DFT results

With DFT (r2SCAN), we obtain for Cd₂Tl₂Te₃ (space group P4₁2₁2, No. 92) a net magnetic moment of 0.00 μB/atom.
With r2SCAN+rVV10, we obtain for BiAg₂YSe₄ (space group Imma, No. 74) a net magnetic moment of 0.00 μB/atom.
With DFT (r2SCAN), we obtain for Ti₂AcRbO₆ (space group C222₁, No. 20) a net magnetic moment of 0.00 μB/atom.
With DFT (r2SCAN), we obtain for RuBaH₈ (space group I422, No. 97) a net magnetic moment of 0.00 μB/atom.
Calculations on DyPt4Pb (space group F-43m) with DFT (r2SCAN) (remark: 4f moments left out) yield a net magnetic moment of 0.00 μB/atom.
With DFT (r2SCAN), we obtain for rutile NiF2 (space group P42/mnm) a net magnetic moment of 0.00 μB/atom.
With DFT (PBE), we obtain for SnAlSc₄ (space group P6̄m2, No. 187) a net magnetic moment of 0.23 μB/atom.
With HSEsol, we obtain for Sn₂AgSbSe₄ (space group C2/m, No. 12) a net magnetic moment of 0.00 μB/atom.